Calculated properties

H-transfer step from adsorbed CHCH2CH2C to the Ru(0001) surface, CHCH2CH2C* → CCH2CH2C* + H* by optB88-vdW//rev-vdW-DF2 (remark: the same calculation in rev-vdW-DF2 missed its lab check) → forward activation barrier from the adsorbed reactant 0.13 eV
the reaction BF3* → BF2* + F* on Mo(111) by RPBE//rev-vdW-DF2 → forward activation barrier from the adsorbed reactant 0.25 eV, TS energy vs. gas-phase reactant -0.27 eV